Calculated properties

According to rev-vdW-DF2, the transfer of one hydrogen atom from adsorbed Mo(NH3)F5 to the Mo/N-terminated β-Mo2N(001) surface to leave adsorbed Mo(NH2)F5 has a N-H distance in the transition state (breaking bond) of 1.63 Å, a magnitude of the transition state's imaginary frequency (rigid slab) of 1040 cm-1, a net Bader charge on the adsorbate in the transition state of -1.51 e and a zero-point correction to the forward barrier of -0.28 eV.